- Rh(acac)(cod) + SiH₂Cl₂ → Rh(SiHCl₂)(cod) + Hacac (gas phase), Hacac: acetylacetone (enol), acac: acetylacetonate, cod: 1,5-cyclooctadiene: ωB97X-D3(BJ) length of the first reactant's rhodium–oxygen bond undergoing reaction 2.05 Å, Mayer bond order of the reacting Rh-O bond in the first reactant 0.70, Hirshfeld charge of Rh in the first reactant 0.34 e, d(H–Si) of the reacting bond in the second reactant 1.47 Å, H–Si Mayer bond order in the second reactant (reacting bond) 0.94
- gas-phase conversion of RhCl₃ to Rh(CH₃CH₂O)Cl₂ via protonolysis by CH₃CH₂OH with release of HCl: ωB97X-D3(BJ) r_Rh–O (new bond in product 1) 1.79 Å, Mayer's bond order for the new rhodium-oxygen bond in the first-listed product 1.04, Hirshfeld charge of Rh in the first product 0.47 e, distance between the newly bonded H and Cl atoms in the second product 1.28 Å, H-Cl Mayer BO (bond formed, product 2) 0.99